Calculated properties

low-cristobalite SiO₂(101) carrying 4.9 single (Q³) SiOH groups per 100 Å², reaction OH* + AcOH → OAc* + H2O (surface group's replacement), periodic cell with a 1.63 nm² cross section by HSE06-D3(BJ)//r²SCAN+rVV10 with a ωB97M-V cluster correction (remark: not checked against measurements) → energy barrier relative to the adsorbed reactants 1.19 eV, saddle-point energy relative to the reactant asymptote 0.25 eV, reverse barrier height measured from the adsorbed product state 0.76 eV
hydroxylated β-Ga2O3(010), with 5.8 terminal OH and 5.8 bridging OH per nm², reaction O-GaEt2* + H2O2 → O-GaEt(OEt)* + H2O (oxidant's insertion; following O-H* + GaEt3 → O-GaEt2* + C2H6; the grafted Ga is bonded to one O and one OH of the surface), 1.37 nm² cell by HSE06-D3(BJ)//r²SCAN+rVV10 (remark: not checked against measurements; a higher saddle may lie on the way; a lower path may exist; a structure isn't fully relaxed; the barrier may be largely the molecule's release from another site) → activation barrier relative to the adsorbed state 1.74 eV, ΔE_TS with reactants at infinite separation as reference 0.76 eV, reverse reaction barrier relative to the adsorbed product state 5.56 eV
otherwise clean InAs(110), reaction CH3* + H* → CH4(g) (recombinative desorption) at two bonded surface atoms (In-CH3 and As-H), 1.57 nm² cell by ωB97M-V//r²SCAN+rVV10 (remark: r2SCAN+rVV10 missed its lab check on barriers) → forward reaction barrier, E_a,fwd 1.80 eV, reverse reaction barrier relative to the adsorbed product state 2.37 eV
β-Si₃N₄(0001) with 6.0 Si-H and 6.0 NH per nm², etch step (*N)2(*NH)SiH + HF(g) → (*N)2(*NH)SiF + H2(g) (HF replacing H), periodic slab with a lateral area of 1.50 nm² by RPBE//r²SCAN+rVV10 (remark: r2SCAN+rVV10 missed its lab check on barriers) → activation barrier relative to the adsorbed reactants 1.55 eV, saddle-point energy relative to the separated-reactant asymptote 1.41 eV, activation energy of the reverse reaction starting from the adsorbed products 2.70 eV
hydroxylated α-Al2O3(0001), with 15.3 bridging OH per nm², reaction O-Zr(NEtMe)3* + H2O → O-Zr(NEtMe)2(OH)* + HNEtMe (co-reactant's ligand exchange; following O-H* + Zr(NEtMe)4 → O-Zr(NEtMe)3* + HNEtMe; the grafted Zr is bonded to one O and two OH of the surface), 1.37 nm² cell by HSE06-D3(BJ)//r²SCAN+rVV10 (remark: r2SCAN+rVV10 missed its lab check on barriers; a lower path may exist; the saddle covers only part of the step) → energy barrier relative to the adsorbed reactants 0.55 eV, saddle-point energy relative to the reactant asymptote -0.06 eV, reverse barrier height measured from the adsorbed product state 0.55 eV
Ge(110):H (1 H per top Ge), etch step (*Ge)(*GeH)2Ge(OCH3) + HF(g) → (*Ge)(*GeH)GeF(OCH3) + *GeH2 (HF breaking the Ge-Ge chain bond), periodic slab with a lateral area of 1.36 nm² by rev-vdW-DF2//r²SCAN+rVV10 (remark: r2SCAN+rVV10 missed its lab check on barriers) → activation barrier relative to the adsorbed reactants 2.01 eV, saddle-point energy relative to the separated-reactant asymptote 1.55 eV, energy barrier for the reverse reaction 0.90 eV
otherwise H-covered Si(001)-2×1 with rebonded SB steps, reaction SiH2Br2(g) → SiH2Br* + Br* (dissociative adsorption) at two neighbouring rebonded atoms at a step's foot (bare Si and bare Si), 4.73 nm² cell by HSE06-D3(BJ)//r²SCAN+rVV10 (remark: r2SCAN+rVV10 missed its lab check on barriers; a lower path may exist) → activation barrier relative to the adsorbed state -0.01 eV, ΔE_TS with reactants at infinite separation as reference -0.64 eV, activation energy for the back reaction 2.32 eV, overall energy barrier (largest rise from any state to a later one) 0.00 eV
non-crystalline HfO₂ with 6.7 surface OH per nm², reaction O-H* + O-HfCl3* → (O)2HfCl2* + HCl (later ligand exchange; following O-H* + HfCl4 → O-HfCl3* + HCl; the grafted Hf is bonded to one O and one OH of the surface), 1.19 nm² slab cell by ωB97M-V//r²SCAN+rVV10 (remark: r2SCAN+rVV10 missed its lab check on barriers; a higher saddle may lie on the way; may be largely strain; one patch of a glass that a learned potential made) → forward reaction barrier, E_a,fwd 1.09 eV, reverse reaction barrier relative to the adsorbed product state 0.29 eV, overall energy barrier including desorption (largest rise from any state to a later one) 1.19 eV
clean GaSb(110), reaction AsH2C(CH3)3(g) → AsHC(CH3)3* + H* (dissociative adsorption; AsHC(CH3)3 goes to the Ga atom and H to the Sb atom) at two bonded surface atoms (bare Ga and bare Sb), 1.58 nm² cell by HSE06-D3(BJ)//r²SCAN+rVV10 (remark: r2SCAN+rVV10 missed its lab check on barriers) → activation barrier relative to the adsorbed state 1.35 eV, ΔE_TS with reactants at infinite separation as reference 0.09 eV, activation energy for the back reaction 1.02 eV
H/Ge(001)-(2×1), H-covered everywhere but the reaction site, reaction SiH2Cl2(g) → SiH2Cl* + Cl* (dissociative adsorption; SiH2Cl goes to the Ge atom and Cl to the Sn atom) at neighbouring atoms of two dimers in one row (bare Ge and bare Sn), 2.56 nm² slab cell by HSE06-D3(BJ)//r²SCAN+rVV10 (remark: r2SCAN+rVV10 missed its lab check on barriers) → activation barrier relative to the adsorbed state 0.53 eV, ΔE_TS with reactants at infinite separation as reference -0.15 eV, activation energy for the back reaction 1.72 eV, overall energy barrier (largest rise from any state to a later one) 0.53 eV
(100) HfF₄, ligand transfer F* + SiCl4 → Cl* + SiFCl3, which hands Cl to a top Hf atom (originally bonded to 6 F; already with 1 Cl in place of as many F), lateral cell area of 1.52 nm² by RPBE//r²SCAN+rVV10 (remark: r2SCAN+rVV10 missed its lab check on barriers) → activation barrier relative to the adsorbed state 1.14 eV, saddle-point energy relative to the separated reactants 1.80 eV, activation energy of the reverse reaction, measured from the adsorbed products 0.87 eV, overall barrier including desorption (largest rise from any state to a later one) 1.80 eV